Calculated properties

r2SCAN+U gives β-Ni2As2O7 an energy above hull of 34 meV/atom and a density of 4.93 g/cm³.
r2SCAN+U gives trigonal CrTiAsO6 in #163 a quadrupole coupling size (Ti) of 19.7 MHz, a highest NQR line (Ti) of 4.22 MHz, a field gradient Vzz (As) of 0.45 ×10²¹ V/m², a field gradient's asymmetry (As) of 0.01, a quadrupole coupling size (As) of 3.38 MHz and a highest NQR line (As) of 1.69 MHz.
r2SCAN gives tetragonal TaFe2Rh in #123 an interband ε2 (3 eV) of 26 and an interband ε2 (5 eV) of 10.
r2SCAN gives monoclinic SrPt2Sn2 in #12 a resistivity times mean free path along worst axis of 20.9 ×10⁻¹⁶ Ω m².